Simulation summary

| compound | symmetry | system | functional | remark | result |
|---|---|---|---|---|---|
| monoclinic ZrO$_2$ | P2$_1$/c | carbon substitutional on oxygen next to a strontium substitutional on zirconium, charge -1, spin 1/2, on the O site with 3 Zr at a mean 2.09 Å, about C1 symmetry, nucleus: O with 4 Zr at 2.13 to 2.27 Å, 2.71 Å from the atom with the most spin | HSE06 | - | ¹⁷O principal hyperfine coupling constant (smallest in magnitude) -3.78 MHz; oxygen-17 hyperfine interaction tensor eigenvalue with the middle absolute value -3.96 MHz; ¹⁷O A-tensor eigenvalue of largest magnitude -9.43 MHz; core-polarisation term of the isotropic ¹⁷O HFCC 1.24 MHz |
| gaseous W(CO)2(N2) | - | name: dicarbonyl(dinitrogen)tungsten | G0W0@ωB97X-D3(BJ)//ωB97X-D3(BJ) | not checked against measurements | E$_B$ of occupied level 13 (numbered from the HOMO, degenerate levels grouped) 33.6 eV |
| orthorhombic HfO$_2$ | Pca2$_1$ | nitrogen substitutional on oxygen next to a strontium substitutional on hafnium, charge 0, spin 1/2, on the O site with 3 Hf at a mean 2.10 Å, about C1 symmetry, nucleus: Hf with 7 O at 1.99 to 2.66 Å and 1 N at 2.17 Å, 2.17 Å from the atom with the most spin | DD-PBE0 on HSE06 geometries | the electron may be partly the host's own | spin density integrated over the atom's Voronoi cell -0.003 electrons |
| Ni at the coincidence interface of Rh(111) with Si-terminated 3C-SiC(111) | - | one solute atom per 0.75 nm², matched at 4:3 surface cells, rotated by 30°, SiC strained by 0.7% and 0.7% | r2SCAN | not checked against measurements; an idealized interface, with no sites tried inside the SiC | minimum segregation energy over all sites, relative to a substitutional site in bulk Rh (negative if bound) -0.11 eV |